Simulation summary

r²SCAN gives Mo-site Ta (Ta_Mo) in rhombohedral HfZr2MoC4 (hafnium zirconium molybdenum carbide) (R3m, No. 160) (1-in-4 replacement) a substitution energy of -1.73 eV.

r2SCAN+D3(BJ) gives orthorhombic ScTe3 (scandium telluride) (Cmcm, No. 63) a formation energy of -0.83 eV/atom.

PET-OMat-S (machine-learned potential) predicts that monoclinic intermetallic Co8PdPtNi4 (Pm, No. 6) has a bulk modulus of 178 GPa.

GGA-PBEsol predicts that Ra2YMoO6 (Fm-3m) has a lowest optical phonon at the zone centre (negative if imaginary) of 85.20 cm⁻¹.